{"formula": "pristine (0001) facet of α-phase Al2O3", "case": "surface Al atom (bonded to 3 O, and to C and Al of the adsorbate; 0.4 Å above the adsorbate-free surface's top heavy atom) beside intact adsorbed AlEt3, surface coverage 0.73 nm⁻²", "xc": "r²SCAN ΔSCF on r²SCAN+rVV10 geometries", "remark": "its lab check passed, but had no case like this; at best metastable, as a reacted form is lower", "Al 2p3/2 BE shift from the substrate signal [eV]": -0.60, "Al 2p3/2 XPS shift due to initial-state effects, measured from the substrate's own peak [eV]": -0.77, "final-state component of the Al 2p3/2 CLS (referenced to the substrate line) [eV]": 0.17}
{"formula": "clean RuAl(110) slab", "case": "Al atom (bonded to C and 2 Cl, and to 2 Ru and Al of the surface) of intact adsorbed AlMeCl2, surface coverage 1.00 nm⁻²", "xc": "r²SCAN ΔSCF on r²SCAN+rVV10 geometries", "remark": "not checked against measurements; at best metastable, as a reacted form is lower", "core-level Al 2p3/2 binding-energy shift (relative to Al bonded to C and 2 Cl in gaseous AlMeCl2, after adding the adsorbate-free surface's work function) [eV]": -3.58, "initial-state part of the Al 2p3/2 shift (relative to Al bonded to C and 2 Cl in gaseous AlMeCl2, after adding the adsorbate-free surface's work function) [eV]": -0.82, "final-state (screening) part of the Al 2p3/2 shift (relative to Al bonded to C and 2 Cl in gaseous AlMeCl2, after adding the adsorbate-free surface's work function) [eV]": -2.76}
{"formula": "bare NiAl(110)", "case": "surface Al atom (bonded to 6 Ni and 4 Al, and to N of the adsorbate; 0.1 Å above the adsorbate-free surface's top heavy atom) beside intact adsorbed N2O, coverage 1.08 per nm²", "xc": "PBEsol ΔSCF on r²SCAN+rVV10 geometries", "remark": "its lab check passed, but had no case like this; at best metastable, as a reacted form is lower", "Al 2p3/2 BE shift from the substrate signal [eV]": 0.26}
{"formula": "clean AlN(10-10) slab", "case": "surface Al atom (bonded to 3 N, and to O of the adsorbate; level with the adsorbate-free surface's top heavy atom; Al-N 1.80 to 1.90 Å, Al-adsorbate O 1.86 Å) beside reacted acetic acid (split into C2H3O2 (on Al) and H (on N)), surface coverage 1.08 nm⁻²", "xc": "HSE06 ΔSCF on r²SCAN+rVV10 geometries", "remark": "its lab check passed, but had no case like this; other products may be lower", "Al 2p3/2 BE shift from the substrate signal [eV]": 0.45}